Computed values

At the r2SCAN ΔSCF on HSE06 geometries level, an N atom (bonded to 4 Ga at 1.96 to 2.00 Å; 2.9 Å from the defect's centre; 1.6 Å into the GaN from the interface at the Ga face (0001) of GaN) at an N vacancy (charge -1; 3.9 Å into the GaN from the interface at the Ga face (0001) of GaN) in a stack of GaN capped with SiO$_2$ on its polar surfaces (remark: atoms' shifts narrowly missed their lab check; one small model of the interface) shows a N 1s binding energy shift referenced to the average in the interior of defect-free GaN of -0.60 eV.

At the DFT-r2SCAN level, an isolated 0.85 nm thick (11-20) slab of Al$_3$Ir in P6$_3$/mmc, no. 194 (4 atomic layers) (remark: this method missed its lab check on elements' work functions) shows an electron work function of 4.67 eV.